Calculations on the Hf-Fe-Al compound HfFe4Al8 [No. 139] (at 5 GPa) with r2SCAN meta-GGA yield a mean density of states in a window of roughly ±0.4 eV centred on EF of 0.416 states/eV per atom, a spin polarization near EF of -23.88 %, a VRH shear modulus G of 106.8 GPa, an E_VRH of 261.1 GPa, an elastic stiffness constant C11 of 346.5 GPa and an elastic stiffness constant C12 of 59.20 GPa.

With r2SCAN meta-GGA, we obtain for the Mg-Ni compound MgNi2 [No. 62] (lattice fixed to that of MgPd2) a mean density of states in a window of roughly ±0.4 eV centred on EF of 0.965 states/eV per atom, a spin polarization near EF of -54.42 % and a maximum spin magnetic moment on a single atom of 0.632 Bohr magnetons.

With BEEF-vdW, we obtain for the titanium niobium cobalt germanide Ti2NbCo4Ge4 [No. 71] ((010) plane strained biaxially by -0.75%) a mean density of states in a window of roughly ±0.4 eV centred on EF of 0.744 states/eV per atom.

Calculations on the silver aluminum sulfide Ag3AlS4 [No. 25] with r2SCAN-L yield a mean density of states in a window of roughly ±0.4 eV centred on EF of 0.668 states/eV per atom.

Calculations on Pd10SeS7 [No. 1] with r2SCAN meta-GGA yield a mean density of states in a window of roughly ±0.4 eV centred on EF of 0.418 states/eV per atom.

With HSE06 hybrid DFT, we obtain for MgZrIrRh [P-42m] a mean density of states in a window of roughly ±0.4 eV centred on EF of 0.230 states/eV per atom.

With HSE12s, we obtain for Mg8Pt4Pd2ZnCu [No. 10] a mean density of states in a window of roughly ±0.4 eV centred on EF of 0.297 states/eV per atom.

Calculations on BeAg2GeSe4 [No. 40] with r2SCAN meta-GGA yield a mean density of states in a window of roughly ±0.4 eV centred on EF of 0.374 states/eV per atom.

With DFT (PBEsol), we obtain for the niobium titanium carbide Nb4TiC3 [No. 194] (at 16 GPa) a mean density of states in a window of roughly ±0.4 eV centred on EF of 0.653 states/eV per atom.

With DFT (PBEsol), we obtain for the Hf-Nb-Fe compound Hf4NbFe5 [No. 123] (NSP calculation) a mean density of states in a window of roughly ±0.4 eV centred on EF of 0.818 states/eV per atom and a ΔE relative to the FM-initialized calculation of 8.76 meV per Fe atom.

With r2SCAN meta-GGA, we obtain for the indium antimonide InSb [No. 63] ((100) plane strained biaxially by +1%) a mean density of states in a window of roughly ±0.4 eV centred on EF of 0.381 states/eV per atom, a strain energy of 1.426 meV per atom and an average in-plane stress (tensile positive) of 0.847 GPa.

Calculations on C4H9As7 [No. 11] with DFT-LDA yield a mean density of states in a window of roughly ±0.4 eV centred on EF of 0.109 states/eV per atom.

Calculations on the Al-Pd compound AlPd3 [No. 221] (lattice fixed to that of CrPd3) with HSE06 hybrid DFT yield a mean density of states in a window of roughly ±0.4 eV centred on EF of 0.537 states/eV per atom.

Calculations on the Cr-Tl-Ga compound Cr4TlGa [No. 129] with mBEEF yield a mean density of states in a window of roughly ±0.4 eV centred on EF of 0.851 states/eV per atom, a spin polarization near EF of 21.56 % and a maximum spin magnetic moment on a single atom of 2.824 Bohr magnetons.

With HSEsol, we obtain for Pd2Sb [Cmc21] a mean density of states in a window of roughly ±0.4 eV centred on EF of 0.200 states/eV per atom.

With DFT (PBEsol), we obtain for Sc2HfNiCu2Al3 [No. 44] a mean density of states in a window of roughly ±0.4 eV centred on EF of 0.537 states/eV per atom and an energy relative to the Amm2 ordering of -1.454 meV per atom.

Calculations on the La-Ru-Sn compound La9Ru2Sn3 [No. 164] with mBEEF yield a mean density of states in a window of roughly ±0.4 eV centred on EF of 0.798 states/eV per atom.

With HSE06 hybrid DFT, we obtain for Ba3Sr3Zn2CdIn3 [No. 44] a mean density of states in a window of roughly ±0.4 eV centred on EF of 0.651 states/eV per atom.

With r2SCAN meta-GGA, we obtain for the Mo-Pt-Ni compound Mo4PtNi [No. 6] (lattice fixed to that of Ru4PtNi) a mean density of states in a window of roughly ±0.4 eV centred on EF of 0.764 states/eV per atom.

With DFT (PBEsol), we obtain for In2Al4N3As3 [No. 156] (lattice fixed to that of Ga2Al4N3As3) a mean density of states in a window of roughly ±0.4 eV centred on EF of 0.134 states/eV per atom.

Calculations on the yttrium iridium telluride Y7Ir2Te2 [No. 44] ((010) plane strained biaxially by +1%) with DFT (PBEsol) yield a mean density of states in a window of roughly ±0.4 eV centred on EF of 0.817 states/eV per atom, a strain energy of 1.691 meV per atom and an average in-plane stress (tensile positive) of 1.125 GPa.

With r2SCAN meta-GGA, we obtain for MnNi2 [P21/m] (-1.5% uniaxial strain along [100]) (remark: doubtful: the cells may be in different spin or electronic states, so their differences needn't come from the stated change) a mean density of states in a window of roughly ±0.4 eV centred on EF of 1.063 states/eV per atom, a spin polarization near EF of -8.38 % and a maximum spin magnetic moment on a single atom of 3.621 Bohr magnetons.

Calculations on Ta2TiWCo8 [P-4m2] (at 8 GPa) with r2SCAN meta-GGA yield a mean density of states in a window of roughly ±0.4 eV centred on EF of 1.054 states/eV per atom, a spin polarization near EF of -13.57 % and a maximum spin magnetic moment on a single atom of 1.478 Bohr magnetons.

Calculations on Zn3CdIr4Rh4Al4 [No. 215] with r2SCAN meta-GGA (remark: doubtful) yield a mean density of states in a window of roughly ±0.4 eV centred on EF of 0.294 states/eV per atom.